Simulation summary

We ran HSE06 on a Si atom (bonded to 3 O at 1.62 to 1.65 Å and 1 Ga at 2.49 Å; 2.9 Å from the defect's centre; 1.7 Å into the amorphous SiO2 from the interface at the Ga face (0001) of GaN) at an O vacancy with added H (charge -1; 0.9 Å into the amorphous SiO2 from the interface at the Ga face (0001) of GaN) in a stack of polar-oriented GaN with SiO$_{2}$ overlayers (remark: one small model of the interface; atoms move off their sites) and found that its net charge on Si from ground-state IAO population analysis is 1.44 e.